DFT results

We ran rVV10 on a nanosheet of monoclinic SbVS4 in P2/m (2L) (remark: doubtful) and found that its calculated VBM–CBM gap is 0.0 eV.